a Ga2S3 monolayer (α-In2Se3 prototype) (at -1% biaxial strain, uniform polarization reversal at fixed lattice, starting with the fourfold metal below and sixfold above, s is the path length over all atoms) was studied in r2SCAN+rVV10 (remark: not checked against measurements), where its middle-anion height above the mean metal plane at s = 0.3 Å equals 0.32 Å, its middle-anion height above the mean metal plane at s = 0.58 Å equals 0.30 Å, its middle-anion height above the mean metal plane at s = 0.86 Å equals 0.25 Å, its middle-anion height above the mean metal plane at s = 1.14 Å equals 0.20 Å, its middle-anion height above the mean metal plane at s = 1.42 Å equals 0.13 Å and its middle-anion height above the mean metal plane at s = 1.69 Å equals 0.07 Å.